DFT results

Task: estimate the rev-vdW-DF2//r2SCAN+rVV10 result for HBr on α-cristobalite SiO2(101) with 2.4 trimethylsiloxy and 2.4 OH groups per nm² (undissociated, 0.61 molecules/nm²) (remark: not checked against measurements; one of several forms of this termination).
Answer: E_ads (negative for stable adsorption) -0.40 eV

Q: What does r2SCAN-D4//ωB97X-D3(BJ) give for gaseous SiHI2 (name: diiodosilyl radical)?
A: The ionization energy (adiabatic) is 7.48 eV.

Q: What does HSE06 on r2SCAN geometries give for an O atom (bonded to 2 Ga and 2 Zn; 2.75 Å from the defect) at an O vacancy holding two H (charge +2; as one H on metal and a hydroxyl; the missing O was bonded to 2 Ga and 1 Zn; nearest metals Ga at 2.0 Å, Zn at 2.1 Å, Ga at 2.5 Å, Ga at 3.1 Å and In at 3.4 Å) in amorphous InGaZnO4 (a-InGaZnO4) (remark: such values missed their lab check; a learned potential made the glass)?
A: The electric quadrupole coupling constant C_Q of the O-17 nucleus is 4.43 MHz.

Task: estimate the ωB97M-V/C-PCM//B3LYP-D4 result for Si–O bond cleavage in Si(OSiH3)2F-OSiH3 (SiO2 cluster model) by HF with HCl in aqueous solution (3 extra explicit H2O, [preassociated etchant] = 1 M, associative mechanism) (remark: this method missed its lab check).
Answer: largest free energy barrier at 25 °C measured from the reactants or any preceding minimum 74.6 kJ/mol and log10 of the reaction rate per bond in 1/s from the Eyring equation at 25 °C with the preassociated etchant complex at 1 M -0.3

Task: estimate the r2SCAN+rVV10 result for the reaction O(surface) + 2 HF(g) → 2 F(surface) + H2O(g) on fluorinated bixbyite In2O3(111) with 3.4 μ-F per nm², after each of 1.1 O per nm² was exchanged for 2 F (A = 1.78 nm² per surface cell) (remark: not checked against measurements).
Answer: coverage-averaged reaction energy, 0 → this coverage -1.56 eV and coverage-averaged reaction energy, 0.6 nm⁻² → this coverage -1.47 eV

Task: estimate the harmonic transition-state theory on rev-vdW-DF2 result for the elementary step SiI3CH2CHCH2* → CH2CHCH2* + SiI3* on Si-terminated RhSi(011) in the MnP structure (b < a < c setting) (remark: this method missed its lab check on barriers; a reactant or product has no intact minimum).
Answer: log10(k_1/s⁻¹), forward step, T = 200 °C 4.7, log10(k_1/s⁻¹), forward step, T = 300 °C 6.4, log10(k_1/s⁻¹), forward step, T = 400 °C 7.5 and log10 of the reactive sticking probability at 300 °C -1.0

Task: estimate the r2SCAN+rVV10 result for a free-standing (010) film of 6 cation layers cut from monoclinic (P21/c) Hf0.5Zr0.5O2 (Hf and Zr in alternate planes, 2×1 cell, bare) (remark: not checked against measurements).
Answer: σ_surf along the 10.21 Å cell vector (tension-positive convention) 0.86 N/m, surface stress σ_s perpendicular to the 10.21 Å cell vector (negative if compressive) 4.86 N/m and surface shear stress magnitude along the 10.21 Å cell vector 0.38 N/m

Q: What does r2SCAN give for molybdenum in Im-3m, no. 229 (pure shear stress on the (112) plane in the [11-1] direction) (remark: past the first instability in r2SCAN)?
A: The minimum acoustic wave modulus ρv_min² (28% shear strain) is 26.6 GPa and the minimum acoustic wave modulus ρv_min² (31.5% shear strain) is 6.9 GPa.

Q: What does PBE0-D3(BJ)//ωB97X-D3(BJ) give for the gas-phase dissociative electron attachment e⁻ + Nb(NtBu)(OH) → Nb(OH)⁻ + NtBu (remark: not checked against measurements; a ground state's spin is unsure)?
A: The thermodynamic threshold (T = 0 K) is 4.60 eV.

Task: estimate the r2SCAN result for Ag at the Σ9 (111)/(-1-15)[1-10] asymmetric tilt grain boundary in fcc Cu (substituting for Cu, 3.01 solute atoms per nm²) (remark: a lower structure may exist).
Answer: closest Ag-Ag approach 2.53 Å, nearest-neighbor Ag-Cu distance (shortest) 2.69 Å, q_Bader(Ag solute) -0.06 e and solute-induced expansion normal to the boundary (relative to the clean boundary) 0.16 Å

Task: estimate the rev-vdW-DF2 result for CO2* on Ir(211).
Answer: d(C_ads–Ir_surf), shortest 2.05 Å, d(O_ads–Ir_surf), shortest 2.04 Å and max. O-C bond length (adsorbate) 1.31 Å

Task: estimate the HSE06 ΔSCF on r2SCAN geometries result for an O atom (neighbours Ga at 1.81 Å (which has 4 O), Ga at 1.90 Å (3 O), Ga at 2.04 Å (5 O); 2.89 Å from the defect) at an O vacancy (charge 0; the missing O was bonded to 1 In and 2 Ga; nearest metals Ga at 1.3 Å, Ga at 1.6 Å, In at 2.2 Å, In at 3.4 Å and Ga at 3.4 Å) in a-In–Ga–Zn–O with cation ratio In:Ga:Zn = 1:4:1 (remark: not checked against measurements; a learned potential made the glass).
Answer: ΔBE(O 1s) relative to the O mean in the defect-free film -0.06 eV

Task: estimate the HSE06 on r2SCAN geometries result for rhombohedral InGaZnO4 (R3m) with Sc substituting for 25% of the Ga (3.1×10²¹ dopants per cm³) (ordered uncharged dopants in a crystal with separate gallium and zinc layers, r2SCAN-optimized lattice of the undoped material, spin-orbit effects ignored) (remark: not checked against measurements).
Answer: ratio of doped to pristine conduction band velocity where E_F would lie with one electron per dopant, corrected for the array's zone folding 1.02, conduction-band unfolding weight at the nominal Fermi energy for one electron per impurity 93 %, Sc-derived fraction of the conduction band (CB) at the nominal Fermi level for one electron per impurity 1.3 % and percentage contribution of the replaced atom to the undoped conduction band, at the level it would fill to if each dopant gave one electron 4.3 %

Task: estimate the optB88-vdW//rev-vdW-DF2 result for the elementary step AlH3* + * → AlH2* + H* on Al3Ta(110) with Al termination (remark: the same calculation in rev-vdW-DF2 missed its lab check; the top lies below the separated reactants or products).
Answer: activation energy (E_a) relative to the adsorbed reactant state 0.58 eV and apparent activation barrier, referenced to the gas-phase reactant -1.51 eV

Task: estimate the scalar-relativistic MP2 result for an isolated system of one neutral carbon atom and one neutral barium atom (lowest electronic state found, relative to the separated-atom limit) (remark: not checked against measurements).
Answer: interatomic potential at 1.6 Å 1.463 eV, interatomic potential at 1.8 Å -0.859 eV and interatomic potential at 2 Å -1.524 eV

Task: estimate the RPBE//rev-vdW-DF2 result for SiHF(ads) → SiH(ads) + F(ads) on C54-TiSi2(131) (Si/Ti termination, a < b < c) (remark: not checked against measurements).
Answer: reaction energy relative to isolated adsorbed species, without coadsorbate interactions -0.64 eV

Q: What does transition-state theory on optB88-vdW//r2SCAN+rVV10 give for the reaction Si3H8 → SiH(SiH3)2* + H* (opening one of the surface's Si-Si bonds) on Si(100)-(2×1), with one H on each dimer atom (1.18 nm² cell, gas at 10 Pa) (remark: r2SCAN+rVV10 missed its lab check on sticking probabilities; with estimated vibrations)?
A: The base-10 logarithm of the per-site net rate in s⁻¹ at 150 °C, assuming no competing reactions is -19.3, the base-10 logarithm of the per-site net rate in s⁻¹ at 250 °C, assuming no competing reactions is -15.5, the base-10 logarithm of the per-site net rate in s⁻¹ at 350 °C, assuming no competing reactions is -13.0 and the base-10 logarithm of the per-site net rate in s⁻¹ at 450 °C, assuming no competing reactions is -11.1.

Task: estimate the HISS result for V_O defect in the interface region of a-Al2O3 on a-SiO2 (site in the amorphous Al2O3 film, 1.2 Å off interface 2, CN = 2 (Al)) (remark: one site in one model; shallow levels aren't counted; includes a wider rearrangement of the stack; a lower structure may be missing).
Answer: equilibrium charge state for E_F = E_VBM of a-Al2O3 2 e and stable charge state at the CBM of amorphous Al2O3 0.00 e

Task: estimate the B3LYP-D4/C-PCM result for the first intermediate in the aqueous cleavage of the Ga-O bond of Ga(OH)2(H2O)-OIn(OH)2(H2O) (a cluster model of an oxide of In, Ga, Zn or Sn, such as IGZO or ITO) by oxalic acid (3 further explicit waters, etchant at 1 mol/L, a path on which the metal first binds the new group; at this point: with the bond whole and a new group other than water on the metal).
Answer: Ga–O distance to the leaving group 2.001 Å

Task: estimate the r2SCAN + a Boltzmann size-effect model result for LiRhAl2 in Fm-3m, no. 225 ((111) surface orientation, [10-1] transport direction, no grain boundaries, purely diffuse surface scattering) (remark: not checked against measurements; its bulk resistivity comes from a calculation that missed its lab check).
Answer: electrical resistivity at T = 295 K for a square cross-section interconnect line with 5 nm width 25.5 μΩ-cm, electrical resistivity at T = 295 K for a square cross-section interconnect line with 10 nm width 16.9 μΩ-cm and electrical resistivity at T = 295 K for a square cross-section interconnect line with 20 nm width 12.6 μΩ-cm

Task: estimate the r2SCAN + T-matrix and Boltzmann transport result for Pt_Ga in β-gallium(III) oxide in C2/m, no. 12 (octahedral Ga site, +1 charge state, phonon-carrier scattering neglected, defect concentration 1×10²⁰ cm⁻³, lattice parameters b < c < a) (remark: this method missed its lab check on dopants that give free carriers; the defect's scattering is probably a little low).
Answer: lattice thermal conductivity κ_lat in the [100] direction at 300 K 12.8 W/m-K, κ_L along b at 300 K 20.4 W/m-K and phonon thermal conductivity normal to the (001) plane at 300 K 16.5 W/m-K

Q: What does transition-state theory on rev-vdW-DF2//r2SCAN+rVV10 give for (cyclopentadienyl)trimethoxohafnium adsorbed on a full inhibitor layer of (dimethylamino)trimethylsilane (bound by SiMe3(NMe2) → SiC5H14N* + ½ H2; 2.0 per nm²), less one molecule per cell, on clean (110) surface of tungsten (slab cell with a surface area of 1.48 nm²) (remark: not checked against measurements; with estimated vibrations)?
A: The Arrhenius activation energy for molecular desorption (250 °C) is 2.84 eV, the log10 of the rate constant for non-dissociative desorption in s⁻¹ at 150 °C is -9.5, the log10 of the rate constant for non-dissociative desorption in s⁻¹ at 250 °C is -3.0 and the log10 of the rate constant for non-dissociative desorption in s⁻¹ at 350 °C is 1.4.

Q: What does LC-ωPBE-D3(BJ)/SMD//B3LYP-D4 with no outer waters and a literature proton hydration energy give for the acid dissociation [InCl3(H2O)3] ⇌ [InCl3(OH)(H2O)2]⁻ + H⁺ in water (remark: the same calculation in ωB97M-V/SMD missed its lab check; the method's mean absolute error on like measurements is 4.1 log units)?
A: The pKa (25 °C) is 7.9.

Task: estimate the rev-vdW-DF2 result for SiHCH2CHCH2 dissociation into CH2CHCH2 and SiH on the Si-terminated (011) surface of PtSi (lattice axes b < a < c) (remark: not checked against measurements).
Answer: reaction energy relative to isolated adsorbed species, without coadsorbate interactions 0.27 eV